| Formula | Symmetry | Case | Method | Result |
|---|---|---|---|---|
| MnPd6In | P4/mmm | - | PBEsol+DMFT | maximum dynamically screened moment of a d shell in the paramagnetic state 4.055 μB; max. d-shell μ_inst 4.145 μB |
| Ir5Pd | P4/mmm | - | PBEsol+DMFT | maximum dynamically screened moment of a d shell in the paramagnetic state 0.045 μB; max. d-shell μ_inst 0.793 μB; ratio of the quasiparticle effective mass to the band mass 1.013 |
| Cr2TiTe2Se2 | Cm | -1.5% uniaxial strain along [100], other dimensions held | PBEsol+DMFT | maximum dynamically screened moment of a d shell in the paramagnetic state 3.652 μB; max. d-shell μ_inst 3.834 μB |
| Sr2Ti2O5 | Pmmm | - | PBEsol+DMFT | maximum dynamically screened moment of a d shell in the paramagnetic state 0.314 μB; max. d-shell μ_inst 1.309 μB; ratio of the quasiparticle effective mass to the band mass 1.502 |
| SrCuCd2F8 | Cmmm | - | PBEsol+DMFT | maximum dynamically screened moment of a d shell in the paramagnetic state 0.968 μB; max. d-shell μ_inst 0.986 μB |
| MnFe14Al | Cmmm | - | PBEsol+DMFT | maximum dynamically screened moment of a d shell in the paramagnetic state 2.409 μB; max. d-shell μ_inst 2.907 μB |
| MnCu4S5 | I-4 | -2% biaxial strain in the (001) plane | PBEsol+DMFT | maximum dynamically screened moment of a d shell in the paramagnetic state 1.455 μB; max. d-shell μ_inst 2.400 μB; ratio of the quasiparticle effective mass to the band mass 2.719 |
| ZrCo5NiGe6 | Cmm2 | - | PBEsol+DMFT | maximum dynamically screened moment of a d shell in the paramagnetic state 0.243 μB; max. d-shell μ_inst 1.419 μB; ratio of the quasiparticle effective mass to the band mass 1.370 |
| LaNiO3 | Imma | - | PBEsol+DMFT | maximum dynamically screened moment of a d shell in the paramagnetic state 0.550 μB; max. d-shell μ_inst 1.345 μB; ratio of the quasiparticle effective mass to the band mass 2.655 |
| D022 VPt3 | - | -1.2% (001) biaxial strain | PBEsol+DMFT | maximum dynamically screened moment of a d shell in the paramagnetic state 0.604 μB; max. d-shell μ_inst 1.950 μB; ratio of the quasiparticle effective mass to the band mass 1.388 |
| SrCuO2 | Cmcm | under uniaxial strain of +2% in the [010] direction, other dimensions fixed | PBEsol+DMFT | maximum dynamically screened moment of a d shell in the paramagnetic state 0.932 μB; max. d-shell μ_inst 0.974 μB |
| Fe6CoAl | P4/mmm | - | PBEsol+DMFT | maximum dynamically screened moment of a d shell in the paramagnetic state 2.109 μB; max. d-shell μ_inst 2.479 μB |
| FePt2Ni | P4/mmm | +0.75% (001) biaxial strain | PBEsol+DMFT | maximum dynamically screened moment of a d shell in the paramagnetic state 2.829 μB; max. d-shell μ_inst 2.990 μB |
| AgRhGeS4 | Imma | - | PBEsol+DMFT | maximum dynamically screened moment of a d shell in the paramagnetic state 0.000 μB; max. d-shell μ_inst 1.190 μB |
| Co3Ir3Al5Ge | Cmm2 | - | PBEsol+DMFT | maximum dynamically screened moment of a d shell in the paramagnetic state 0.337 μB; max. d-shell μ_inst 1.352 μB; ratio of the quasiparticle effective mass to the band mass 1.527 |
| Fe2Pd2Ni3 | C2/m | - | PBEsol+DMFT | maximum dynamically screened moment of a d shell in the paramagnetic state 2.593 μB; max. d-shell μ_inst 2.797 μB |
| ZrVSi | P-62m | using the ZrTiSi cell parameters | PBEsol+DMFT | maximum dynamically screened moment of a d shell in the paramagnetic state 0.963 μB; max. d-shell μ_inst 2.143 μB; ratio of the quasiparticle effective mass to the band mass 1.823 |
| C11H15CuCl2N2O2 | P1 | - | PBEsol+DMFT | maximum dynamically screened moment of a d shell in the paramagnetic state 0.032 μB; max. d-shell μ_inst 0.741 μB |
| MnFeCoNi | I-4m2 | at a pressure of 3 GPa | PBEsol+DMFT | maximum dynamically screened moment of a d shell in the paramagnetic state 1.851 μB; max. d-shell μ_inst 2.641 μB; ratio of the quasiparticle effective mass to the band mass 2.968 |
| MoNi4 | R-3m | using the MoPd4 cell parameters | PBEsol+DMFT | maximum dynamically screened moment of a d shell in the paramagnetic state 0.593 μB; max. d-shell μ_inst 1.817 μB; ratio of the quasiparticle effective mass to the band mass 2.825 |
| TaTiPtSe6 | Cm | at a pressure of 2 GPa | PBEsol+DMFT | maximum dynamically screened moment of a d shell in the paramagnetic state 0.248 μB; max. d-shell μ_inst 1.520 μB; ratio of the quasiparticle effective mass to the band mass 1.125 |
| Co3NiAl6 | Amm2 | on the lattice of Ru3NiAl6 | PBEsol+DMFT | maximum dynamically screened moment of a d shell in the paramagnetic state 0.384 μB; max. d-shell μ_inst 1.376 μB; ratio of the quasiparticle effective mass to the band mass 1.612 |
| W2MoS6 | P-6m2 | - | PBEsol+DMFT | maximum dynamically screened moment of a d shell in the paramagnetic state 0.013 μB; max. d-shell μ_inst 1.724 μB |
| PdV2Te6 | C2/m | - | PBEsol+DMFT | maximum dynamically screened moment of a d shell in the paramagnetic state 0.829 μB; max. d-shell μ_inst 2.064 μB; ratio of the quasiparticle effective mass to the band mass 1.661 |